Calculated properties

crystal, space group, case, functional, remark, result
Ti3SiC2, P6_3/mmc, "vacancy-assisted rhodium migration, on Si's site, paired with a vacancy of Si", RPBE on r2SCAN geometries, the same calculation in r2SCAN missed its lab check; a lower path may be missing; diffusion in real samples may be far faster, activation energy of diffusion with equilibrium vacancies (against bulk Si) 2.72 eV
Ti5Si3, P6_3/mcm, "vacancy-assisted antimony migration, starting from Sb on Ti's site and a vacancy of Ti, whose lowest pair has Sb moved to Si's site, rich limits set by the pure elements or spontaneous vacancies, ignoring other compounds", RPBE on r2SCAN geometries, the same calculation in r2SCAN missed its lab check; an upper bound; diffusion in real samples may be far faster, activation energy of diffusion with equilibrium vacancies (Ti-rich) 4.43 eV; activation energy of diffusion with equilibrium vacancies (Si-rich) 3.23 eV
ScAl, Pm-3m, "vacancy-assisted calcium migration, on Sc's site, paired with a vacancy of Sc, rich limits set by the pure elements or spontaneous vacancies, ignoring other compounds", optB86b-vdW on r2SCAN geometries, "the same calculation in r2SCAN missed its lab check; the whole cell distorts, so it may depend on the cell's size; an upper bound; diffusion in real samples may be far faster", activation energy of diffusion with equilibrium vacancies (Sc-rich) 2.73 eV; activation energy of diffusion with equilibrium vacancies (Al-rich) 1.78 eV
Nb4N3, I4/mmm, "Pd migration by the vacancy mechanism, on Nb's site, paired with a vacancy of Nb, rich limits set by the pure elements or spontaneous vacancies, ignoring other compounds", optB86b-vdW on r2SCAN geometries, the same calculation in r2SCAN missed its lab check; diffusion in real samples may be far faster, activation energy of diffusion with equilibrium vacancies (Nb-rich) 5.11 eV; activation energy of diffusion with equilibrium vacancies (N-rich) 3.10 eV
Ni2Al3, P-3m1, "vacancy-assisted tantalum migration, on Ni's site, paired with a vacancy of Ni, rich limits set by the pure elements or spontaneous vacancies, ignoring other compounds", optB86b-vdW on r2SCAN geometries, the same calculation in r2SCAN missed its lab check; may not be converged with the cell's size; an upper bound; diffusion in real samples may be far faster, activation energy of diffusion with equilibrium vacancies (Ni-rich) 2.83 eV; activation energy of diffusion with equilibrium vacancies (Al-rich) 1.29 eV
ZrSi2, Cmcm, "Cu migration by the vacancy mechanism, on Si's site, paired with a vacancy of Si, axes c < a < b, rich limits set by the pure elements or spontaneous vacancies, ignoring other compounds", r²SCAN, this method missed its lab check; diffusion in real samples may be far faster, activation energy of diffusion with equilibrium vacancies (Zr-rich) 1.47 eV; activation energy of diffusion with equilibrium vacancies (Si-rich) 2.27 eV
W, Pm-3n, "vacancy-assisted calcium migration, on W's site, paired with a vacancy of W", r²SCAN, this method missed its lab check on differences between solutes, activation energy of diffusion with equilibrium vacancies 5.93 eV; activation energy of diffusion at a fixed vacancy concentration 2.16 eV
NbC, Fm-3m, "vacancy-assisted tin migration, on Nb's site, paired with a vacancy of Nb, rich limits set by the pure elements or spontaneous vacancies, ignoring other compounds", optB86b-vdW on r2SCAN geometries, the same calculation in r2SCAN missed its lab check; an upper bound; diffusion in real samples may be far faster, activation energy of diffusion with equilibrium vacancies (Nb-rich) 8.35 eV; activation energy of diffusion with equilibrium vacancies (C-rich) 8.22 eV
MoP, P-6m2, "Ca migration by the vacancy mechanism, on Mo's site, paired with a vacancy of Mo, rich limits set by the pure elements or spontaneous vacancies, ignoring other compounds", r²SCAN, this method missed its lab check; a structure wasn't relaxed in its final electronic state; diffusion in real samples may be far faster, activation energy of diffusion with equilibrium vacancies (Mo-rich) 6.02 eV; activation energy of diffusion with equilibrium vacancies (P-rich) 4.61 eV
TiSi2, Fddd, "vacancy-assisted bismuth migration, on Si's site, paired with a vacancy of Si, axes a < b < c, rich limits set by the pure elements or spontaneous vacancies, ignoring other compounds", r²SCAN, this method missed its lab check; diffusion in real samples may be far faster, activation energy of diffusion with equilibrium vacancies (Ti-rich) 2.11 eV; activation energy of diffusion with equilibrium vacancies (Si-rich) 2.91 eV
Ni2Si, Pnma, "vacancy-assisted lithium migration, on Ni's site, paired with a vacancy of Ni, axes b < a < c, rich limits set by the pure elements or spontaneous vacancies, ignoring other compounds", PBEsol on r2SCAN geometries, the same calculation in r2SCAN missed its lab check; diffusion in real samples may be far faster, activation energy of diffusion with equilibrium vacancies (Ni-rich) 2.57 eV; activation energy of diffusion with equilibrium vacancies (Si-rich) 1.64 eV
NbAl3, I4/mmm, "Si migration by the vacancy mechanism, on Al's site, paired with a vacancy of Al, rich limits set by the pure elements or spontaneous vacancies, ignoring other compounds", optB86b-vdW on r2SCAN geometries, the same calculation in r2SCAN missed its lab check; diffusion in real samples may be far faster, activation energy of diffusion with equilibrium vacancies (Nb-rich) 2.35 eV; activation energy of diffusion with equilibrium vacancies (Al-rich) 2.91 eV
TiSi, Pnma, "vacancy-assisted iridium migration, on Si's site, paired with a vacancy of Si, axes b < c < a, rich limits set by the pure elements or spontaneous vacancies, ignoring other compounds", PBEsol on r2SCAN geometries, the same calculation in r2SCAN missed its lab check; an upper bound; diffusion in real samples may be far faster, activation energy of diffusion with equilibrium vacancies (Ti-rich) 3.61 eV; activation energy of diffusion with equilibrium vacancies (Si-rich) 5.32 eV
ZrN, Fm-3m, "Bi migration by the vacancy mechanism, on Zr's site, paired with a vacancy of Zr, rich limits set by the pure elements or spontaneous vacancies, ignoring other compounds", RPBE on r2SCAN geometries, the same calculation in r2SCAN missed its lab check; diffusion in real samples may be far faster, activation energy of diffusion with equilibrium vacancies (Zr-rich) 5.62 eV; activation energy of diffusion with equilibrium vacancies (N-rich) 3.65 eV
TaSi2, P6_222, "vacancy-assisted antimony migration, on Si's site, paired with a vacancy of Si, rich limits set by the pure elements or spontaneous vacancies, ignoring other compounds", optB86b-vdW on r2SCAN geometries, the same calculation in r2SCAN missed its lab check; diffusion in real samples may be far faster, activation energy of diffusion with equilibrium vacancies (Ta-rich) 1.76 eV; activation energy of diffusion with equilibrium vacancies (Si-rich) 2.44 eV
Al, Fm-3m, "vacancy-assisted titanium migration, on Al's site, paired with a vacancy of Al", PBEsol on r2SCAN geometries, the same calculation in r2SCAN missed its lab check on differences between solutes, activation energy of diffusion with equilibrium vacancies 2.17 eV; activation energy of diffusion at a fixed vacancy concentration 1.48 eV
Hf, P6_3/mmc, "vacancy-assisted manganese migration, on Hf's site, paired with a vacancy of Hf", PBEsol on r2SCAN geometries, the same calculation in r2SCAN missed its lab check on differences between solutes, activation energy of diffusion with equilibrium vacancies 3.27 eV; activation energy of diffusion at a fixed vacancy concentration 0.91 eV
Re, P6_3/mmc, "vacancy-assisted iridium migration, on Re's site, paired with a vacancy of Re", RPBE on r2SCAN geometries, the same calculation in r2SCAN missed its lab check on differences between solutes, activation energy of diffusion with equilibrium vacancies 5.35 eV; activation energy of diffusion at a fixed vacancy concentration 2.22 eV
OsAl, Pm-3m, "Cu migration by the vacancy mechanism, on Al's site, paired with a vacancy of Al, rich limits set by the pure elements or spontaneous vacancies, ignoring other compounds", r²SCAN, this method missed its lab check; an upper bound; a lower path may be missing; diffusion in real samples may be far faster, activation energy of diffusion with equilibrium vacancies (Os-rich) 5.44 eV; activation energy of diffusion with equilibrium vacancies (Al-rich) 6.32 eV
Ru2Al3, I4/mmm, "vacancy-assisted gold migration, starting from Au on Al's site and a vacancy of Al, whose lowest pair has Au moved to Ru's site, rich limits set by the pure elements or spontaneous vacancies, ignoring other compounds", RPBE on r2SCAN geometries, the same calculation in r2SCAN missed its lab check; an upper bound; diffusion in real samples may be far faster, activation energy of diffusion with equilibrium vacancies (Ru-rich) 2.49 eV; activation energy of diffusion with equilibrium vacancies (Al-rich) 3.62 eV
NiSi2, Fm-3m, "vacancy-assisted hafnium migration, on Ni's site, paired with a vacancy of Ni, rich limits set by the pure elements or spontaneous vacancies, ignoring other compounds", r²SCAN, this method missed its lab check; diffusion in real samples may be far faster, activation energy of diffusion with equilibrium vacancies (Ni-rich) 3.57 eV; activation energy of diffusion with equilibrium vacancies (Si-rich) 3.24 eV
Mo3Al, Pm-3n, "vacancy-assisted platinum migration, on Mo's site, paired with a vacancy of Mo, rich limits set by the pure elements or spontaneous vacancies, ignoring other compounds", RPBE on r2SCAN geometries, the same calculation in r2SCAN missed its lab check; an upper bound; diffusion in real samples may be far faster, activation energy of diffusion with equilibrium vacancies (Mo-rich) 5.32 eV; activation energy of diffusion with equilibrium vacancies (Al-rich) 5.01 eV
RuSi, Pm-3m, "Ti migration by the vacancy mechanism, on Ru's site, paired with a vacancy of Ru, rich limits set by the pure elements or spontaneous vacancies, ignoring other compounds", RPBE on r2SCAN geometries, the same calculation in r2SCAN missed its lab check; an upper bound; sensitive to the numerical settings; diffusion in real samples may be far faster, activation energy of diffusion with equilibrium vacancies (Ru-rich) 4.32 eV; activation energy of diffusion with equilibrium vacancies (Si-rich) 3.85 eV
IrSi, Pnma, "Pt migration by the vacancy mechanism, on Si's site, paired with a vacancy of Si, axes b < a < c, rich limits set by the pure elements or spontaneous vacancies, ignoring other compounds", PBEsol on r2SCAN geometries, the same calculation in r2SCAN missed its lab check; an upper bound; diffusion in real samples may be far faster, activation energy of diffusion with equilibrium vacancies (Ir-rich) 2.56 eV; activation energy of diffusion with equilibrium vacancies (Si-rich) 4.02 eV
TaC, Fm-3m, "vacancy-assisted antimony migration, on Ta's site, paired with a vacancy of Ta, rich limits set by the pure elements or spontaneous vacancies, ignoring other compounds", r²SCAN, this method missed its lab check; diffusion in real samples may be far faster, activation energy of diffusion with equilibrium vacancies (Ta-rich) 7.67 eV; activation energy of diffusion with equilibrium vacancies (C-rich) 7.04 eV
Ti2CN, I4_1/amd, "vacancy-mediated manganese diffusion on the titanium sublattice, an ordered alloy", RPBE on r2SCAN geometries, the same calculation in r2SCAN missed its lab check; diffusion in real samples may be far faster, activation energy of diffusion with equilibrium vacancies (against bulk Ti) 8.60 eV
RuAl, Pm-3m, "vacancy-assisted iridium migration, on Al's site, paired with a vacancy of Al, rich limits set by the pure elements or spontaneous vacancies, ignoring other compounds", r²SCAN, this method missed its lab check; an upper bound; the vacancy wasn't relaxed in its final electronic state; diffusion in real samples may be far faster, activation energy of diffusion with equilibrium vacancies (Ru-rich) 5.56 eV; activation energy of diffusion with equilibrium vacancies (Al-rich) 6.98 eV